Computed values

Formula  Case  Theory  Remark  Energy of the heaped or upright form less the flat-lying form [eV]
Ir 4-mer on monolayer hexagonal BN  not reacted with the substrate  HSE06+D3(BJ)//r²SCAN+rVV10  the same calculation in r2SCAN+rVV10 missed its lab check; the flat form may be barely stable, or a saddle; the flat form isn't level  -0.91
a 2-atom Ir cluster on α-cristobalite SiO2(101) with 4.9 Si-CH3 per nm²  unreacted with the surface  r²SCAN+rVV10  this method missed its lab check; rests on an intact structure that is metastable against reacting with the surface; the flat form isn't level  -0.37
a 6-atom Sb cluster on Ta(110)  unreacted with the surface  PBEsol  the same calculation in r2SCAN+rVV10 missed its lab check  4.80
cluster of 3 Mg atoms on Cu(111)  not reacted with the substrate  r²SCAN+rVV10  this method missed its lab check; the program warned about an electronic state  3.08
supported Ru_4 cluster on a graphene sheet  not reacted with the substrate  r²SCAN+rVV10  this method missed its lab check  -0.55
Ru_n cluster (n = 6) adsorbed on a 1T-phase HfS$_2$ monolayer  not reacted with the substrate  HSE06+D3(BJ)//r²SCAN+rVV10  the same calculation in r2SCAN+rVV10 missed its lab check; a larger cell may hold a lower, longer shape; rests on an intact structure that is metastable against reacting with the surface; the flat form isn't level  0.04
In_3 on bare β-Mo$_2$N-type tetragonal W$_2$N(001)  not reacted with the substrate  RPBE  the same calculation in r2SCAN+rVV10 missed its lab check; the surface is metastable, as it has a lower form  0.43
Ir_6 cluster on the clean α-Al$_2$O$_3$(0001) surface  not reacted with the substrate  rev-vdW-DF2  the same calculation in r2SCAN+rVV10 missed its lab check; the flat form isn't level  -0.13
a 5-atom Au cluster on Pt(111)  unreacted with the surface  RPBE  the same calculation in r2SCAN+rVV10 missed its lab check; a larger cell may hold a lower, longer shape  0.21
Ag4 cluster on freestanding monolayer MoS$_2$ with one in 16 top S atoms missing  not reacted with the substrate  PBEsol  the same calculation in r2SCAN+rVV10 missed its lab check; the flat form isn't level  -0.37
supported Ru_6 cluster on bare θ-TaN(0001), Ta-terminated  not reacted with the substrate  PBEsol  the same calculation in r2SCAN+rVV10 missed its lab check  3.54
Co_6 cluster on the clean ZrN(100) surface  not reacted with the substrate  r²SCAN+rVV10  this method missed its lab check; the flat form isn't level  -0.91